Simulation summary

WS2 (2H, freestanding monolayer, 2% biaxial tension) with Ti in place of one W atom by HSE06 (remark: such values missed their lab check) -> (+1/0) level relative to the valence band maximum -0.24 eV, (+1/0) level's depth below the conduction band minimum 2.11 eV, vacuum-aligned ε(+1/0) -6.26 eV, (0/-1) level relative to the valence band maximum 0.77 eV, (0/-1) level's depth below the conduction band minimum 1.10 eV, vacuum-aligned ε(0/-1) -5.25 eV
TaH3Cp2 adsorbed on N-terminated ε-TaN(10-11) by rev-vdW-DF2 (remark: an adsorbate's ring lies on the surface, and has nearly left its metal) -> d_max(Ta-H) within the adsorbate 2.22 angstrom